Calculated properties

[DFT (r2SCAN)] Sc2WMn3 (space group C2/m): ⟨V_Bader⟩(Sc) = 11.6 Å³, ⟨V_Bader⟩(W) = 24.8 Å³, ⟨V_Bader⟩(Mn) = 17.5 Å³
[DFT (r2SCAN)] Sc5NbGa6 (space group C2/m, #12): ⟨V_Bader⟩(Sc) = 12.1 Å³, ⟨V_Bader⟩(Nb) = 18.7 Å³, ⟨V_Bader⟩(Ga) = 22.9 Å³